Computed values

Within the study of a defect in HSE06 (on r2SCAN+rVV10's structures), interstitial H in PbCuBr3 (space group Cmcm) is found to have a HSE06 donor charge transition level below the conduction band minimum of 1.08 eV, a HSE06 defect acceptor level above the VBM of 1.60 eV and a HSE06 depth of the defect's deepest level from the nearer band edge of 1.08 eV.

Within the study of a defect in HSE06 (on r2SCAN's structures), interstitial H in LaTh3N5 (space group P3m1) is found to have a HSE06 donor charge transition level below the conduction band minimum of 1.02 eV, a HSE06 defect acceptor level above the VBM of 0.89 eV and a HSE06 depth of the defect's deepest level from the nearer band edge of 0.89 eV.

Interstitial H in orthorhombic BiSbSe3 (space group Pnma) was studied in the study of a defect in HSE06 (on r2SCAN+rVV10's structures), where its HSE06 donor charge transition level below the conduction band minimum equals 0.16 eV, its HSE06 defect acceptor level above the VBM equals 1.19 eV and its HSE06 depth of the defect's deepest level from the nearer band edge equals 0.16 eV.

P vacancy in Mg3GaP3 (space group P21/c) was studied in the study of a defect in HSE06 (on r2SCAN's structures), where its HSE06 donor charge transition level below the conduction band minimum equals 0.94 eV, its HSE06 defect acceptor level above the VBM equals 1.65 eV and its depth of the deepest anion vacancy level from the nearest band edge (HSE06) equals 0.94 eV.

A H interstitial (H$_{\mathrm{i}}$) in monoclinic InLi$_3$Cl$_6$ (space group C2/m, monoclinic) was studied in the study of a defect in HSE06 (on r2SCAN+rVV10's structures), where its HSE06 donor charge transition level below the conduction band minimum equals 0.87 eV, its HSE06 defect acceptor level above the VBM equals 4.04 eV and its HSE06 depth of the defect's deepest level from the nearer band edge equals 0.87 eV.

A H interstitial (H$_{\mathrm{i}}$) in AlNaPo$_2$ (space group I4/mcm, tetragonal) was studied in the study of a defect in HSE06 (on r2SCAN+rVV10's structures), where its HSE06 donor charge transition level below the conduction band minimum equals 0.52 eV, its HSE06 defect acceptor level above the VBM equals 0.92 eV and its HSE06 depth of the defect's deepest level from the nearer band edge equals 0.52 eV.